crystal & case & functional & remark & result \\
\hline
the reaction cyclo[C(CH3)CH2CH2CH2CH]* → cyclo[C(CH3)CH2CH2CHCH]* + H* on Hf/N-terminated HfN(100) & - & r2SCAN+rVV10//rev-vdW-DF2 & not checked against measurements & reaction energy (each species adsorbed separately) -0.22 eV \\
hydroxylated α-Al2O3(1-102) with surface densities of 4.1 nm⁻² terminal OH and 4.1 nm⁻² bridging OH & etch step *Al + *OH + HF(g) + HF(g) → *Al-F + HF(g) + H2O(g) (HF turning OH into H2O, with a second HF as the proton's relay), supercell cross-section 1.22 nm² & RPBE//r2SCAN+rVV10 & not checked against measurements & reaction energy (from the separated reactants to the separated products) -0.61 eV; reaction energy (from the separated reactants to the adsorbed products, before desorption) -2.08 eV; desorption energy of both gaseous products 1.46 eV \\
Al(C2H5)3Cl* → Al(C2H5)2Cl* + C2H5* on aluminum-terminated D0₂₃-phase ZrAl3(110) & - & r2SCAN+rVV10//rev-vdW-DF2 & this method puts whole depositions too far uphill & reaction energy (each species adsorbed separately) -0.67 eV \\
the reaction HCHO* → HCO* + H* on Mo(110) precovered with 10.7 O per nm² & 1.12 nm² cell & RPBE//rev-vdW-DF2 & not checked against measurements; the layer rearranges into a lower form than its reference; the layer has a lower arrangement that the search missed & reaction energy (each species adsorbed separately) -0.09 eV \\
surface reaction BH2_ads → BH_ads + H_ads on single-crystal Rh(100) & - & r2SCAN+rVV10//rev-vdW-DF2 & not checked against measurements & reaction energy (each species adsorbed separately) -0.21 eV \\
reaction CH3OH* → CH3* + OH* on Ru(0001) precovered with 1.3 cod per nm² & 1.59 nm² cell, cod: 1,5-cyclooctadiene & optB88-vdW//rev-vdW-DF2 & not checked against measurements & reaction energy (each species adsorbed separately) -0.55 eV \\
amorphous InGaZnO4 with 6.9 OH groups per square nanometer & reaction O-SiH2Cl* + H2O → O-SiH2(OH)* + HCl (co-reactant's ligand exchange; following O-H* + SiH2Cl2 → O-SiH2Cl* + HCl; the grafted Si is bonded to one O of the surface), periodic surface cell, 1.16 nm² & rev-vdW-DF2//r2SCAN+rVV10 & not checked against measurements; one patch of a glass that a learned potential made; other bonds change too & reaction energy (from the separated reactants to the separated products) -0.01 eV; reaction energy (from the separated reactants to the adsorbed products, before desorption) -0.16 eV; desorption energy of the gaseous product 0.15 eV \\
H2(ads) → 2 H(ads) on Al/Rh-terminated RhAl(110), I precoverage 4.9 nm⁻² & cell cross-section 1.01 nm^2 & r2SCAN+rVV10//rev-vdW-DF2 & not checked against measurements & reaction energy (each species adsorbed separately) -0.66 eV \\